We ran r2SCAN+U on F(i) in Ni5La9O19 (Fmm2, no. 42) (remark: may include the filling of a band) and found that its binding energy of a single interstitial F atom is 3.73 eV. When NiWO4 (P2/c) is calculated with r2SCAN+U, the particle elongation (Gibbs–Wulff construction) is 1.13, the particle flatness (Wulff model) is 1.248, the dominant facet family's share of the equilibrium crystal shape (ECS) area is 25 %, the area-averaged γ of the equilibrium crystal shape (ECS) is 0.94 J m-2, the formation energy of a 5 nm nanoparticle is -1.858 eV per atom and the degree of sphericity of the equilibrium crystal habit is 0.92. When YNi5 (P6/mmm) is calculated with DFT-r2SCAN, the magnetization M is 0.3 μB per atom. We ran r2SCAN+rVV10 on PtCd8Hg7Te8S8 (P1, no. 1) and found that its bulk modulus is 50 GPa. We ran DFT-r2SCAN on orthorhombic ZnSnN2 (Pna21) (remark: no self-trapped carrier was found) and found that its energy gain upon hole self-trapping is 0.00 eV. We ran DFT-r2SCAN on LaCu6 (P21/c) and found that its ρ_calc is 8.28 g/cm3, its E_compound − E_competing phases is 11 meV atom⁻¹, its cohesive energy of the solid is 4.01 eV per atom and its total density of states (TDOS) at E_F is 0.42 per eV per atom. We ran r2SCAN+rVV10 on ZnAlBiTe (R3m) and found that its ΔH_f is -0.2 eV per atom. When CuFe2Ge2 (Pmma, no. 51) (compare: mixture) is calculated with LDA against the same mixture relaxed again, the LDA energy relative to the mixture of competing phases is -142 meV atom⁻¹. When Mg2RhAg (P4/mmm) is calculated with DFT-r2SCAN, the magnetization M is 0.0 μB per atom. We ran DFT-r2SCAN on TiCuIn (Cmcm) and found that its modulus of rigidity is 54 GPa and its tensile modulus is 140 GPa. When the (11-20) surface of Zn2Rh3Sb (P-3m1, no. 164) is calculated with the study of adsorption in the RPA (on RPBE's orbitals and structures), the RPA energy of atop CO relative to its most stable non-atop site is -0.13 eV. When BiSc3S6 (P21/m) is calculated with r2SCAN+rVV10, without spin-orbit coupling, over all directions, the CBM effective mass is 1.16 mₑ. When Rh3Co2 (R-3m, no. 166) is calculated with DFT-r2SCAN, the modulus of rigidity is 112 GPa and the tensile modulus is 291 GPa. We ran r2SCAN+rVV10 on ZnAuSc2 (P4/mmm, no. 123) and found that its V/N is 19 Å3/atom. When ZnCu2SiTe2S2 (C2, no. 5) is calculated with r2SCAN, averaged at 300 K, over all directions, the average effective mass of holes is 0.99 mₑ. We ran DFT-PBEsol on Sc2GeTe4 (C2/m, no. 12) and found that its ΔH_f is -0.9 eV per atom. We ran r2SCAN+rVV10 on ZrPtCu4 (F-43m) and found that its modulus of rigidity is 79 GPa and its tensile modulus is 209 GPa. When the (0001) surface of Sn3Pt2 (P63/mmc, no. 194) (slab: large) is calculated with DFT-r2SCAN, the E_ad of O using r²SCAN is 1.26 eV, the E_ads of CO (r2SCAN) is -0.41 eV and the E_ads(O) − E_ads(CO) (r²SCAN) is 1.666 eV. We ran DFT-HSE06 on ZnBe7Si8As4P12 (P1, no. 1) and found that its magnetization M is 0.0 μB per atom. When TaON (I41md, no. 109) is calculated with DD-r2SCANH with spin-orbit coupling, the lowest direct band-to-band transition energy minus band gap in DD-r2SCANH is 0.39 eV. We ran DFT-r2SCAN on K2Ti4O9 (C2/m) and found that its ρ_calc is 3.44 g/cm3, its E_compound − E_competing phases is 0 meV atom⁻¹ and its cohesive energy of the solid is 6.18 eV per atom. We ran DFT-r2SCAN on the (0001) surface of LiNbN2 (R-3m) and found that its valence band maximum below the vacuum level is 3.4 eV. We ran DFT-r2SCAN on the (010) surface of YTeO3F (P21/m, no. 11) and found that its surface energy per unit area is 0.5 J m-2. We ran DFT-r2SCAN on the (110) surface of PtRe2Ti3 (P4/mmm, no. 123) (slab: large) and found that its E_ad of H using r²SCAN is -1.282 eV. We ran DFT-r2SCAN on Al8Ga (I4/mmm, no. 139) and found that its bulk modulus is 89 GPa. When CuHfGe (I4/mmm, no. 139) is calculated with DFT-r2SCAN, the V/N is 16 Å3/atom. We ran RPBE on the (10-11) surface of FeCo3S8 (R-3, no. 148) (slab: large) and found that its DFT (RPBE) adsorption energy for O* is 1.452 eV. We ran DFT-r2SCAN on Ag16Ta15WO48 (R-3) and found that its ΔH_f is -2.2 eV per atom. We ran DFT-r2SCAN on ZnIr2Si (Fm-3m, no. 225) and found that its V/N is 13 Å3/atom. Measurements on BeNaAs (P63/mmc) find a density of 3.16 g/cm³ (Ni2In type, directly measured density). When BeNaAs (P63/mmc, no. 194) is calculated with DFT-r2SCAN, the ρ_calc is 3.18 g/cm3, the E_compound − E_competing phases is -113 meV atom⁻¹ and the cohesive energy of the solid is 3.12 eV per atom. We ran DFT-r2SCAN on SnSrBa3O6 (R-3c, no. 167) and found that its magnetization M is 0.0 μB per atom. We ran r2SCAN+rVV10 on Sc6As2S (P-62m, no. 189) (remark: the magnetic order is undecided) and found that its magnetization M is 0.2 μB per atom.